Calculated properties

Task: estimate the PET-OMAD-S (machine-learned potential) result for Be2Pb2As3P [R3m, #160] (remark: doubtful: the cell and its end members may not have kept one structure).
Answer: mixing energy relative to BePbAs2 and BePbP2 in the R3m structure 11.38 meV/atom

Task: estimate the PBEsol result for Y4SO5 [P2_12_12, #18].
Answer: average bond length from S to its 4 closest atoms 2.717 Å

Q: What does PBE+D3(BJ) give for the (11-20) surface of MgSiO3 [R3c] (9.7 Å film)?
A: The theoretical smallest valence-to-conduction band gap at the same k-point is 3.678 eV.
Experiment gives bulk MgSiO3 (enstatite, Pbca) a band gap of 8.8 eV (300 K, normal-incidence specular reflectance).

Q: What does PBEsol give for the Bi_Ti defect in TiSiC2 [P6_3mc, #186] (x_Bi = 25%)?
A: The net spin magnetic moment per cell is 0.999 μB and the maximum atom-resolved spin moment is 0.215 μB.

Task: estimate the PBE result for SrCuO2(001) [Cmcm, #63] (film thickness 6.0 Å).
Answer: average nearest-neighbor distance 2.039 Å, distance between the top and bottom atomic planes of the slab 4.011 Å and minimum nearest-neighbour distance 1.851 Å

Task: estimate the PBE result for a 2D form of PtPdSe2S2.
Answer: hole effective mass mh* harmonically averaged over directions 0.887 m_0

Task: estimate the PBEsol result for TiNbCu2(110) [P4mm, #99] (film thickness 6.6 Å).
Answer: workfunction 4.47 eV

Task: estimate the MACE-MPA-0 (machine-learned potential) result for cobalt(111) [Fd-3m, #227] (film thickness 9.4 Å).
Answer: surface energy 2.45 J/m^2
When Co (Fm-3m) is measured, the mean surface energy is 1.95 J/m² (solid-vapour, near melting point).